DFT results

Formula; Case; Functional; Remark; Energy difference between substitutional N and the most stable state of N there [eV]; Energy penalty for interstitial occupancy by N relative to its most stable state there [eV]
GB diffusion of N in bcc Ta (along the Σ5(310)[001] STGB); -; RPBE; the same calculation in r2SCAN missed its lab check; 1.06; 0.00
N diffusion along the coincidence interface of Cu(111) with N-terminated TiN(111); matched at 4:3 surface cells, rotated by 30°, TiN strained by -2.4% and -2.4%; PBEsol; "the same calculation in r2SCAN missed its lab check; an idealized interface"; 0.31; 0.00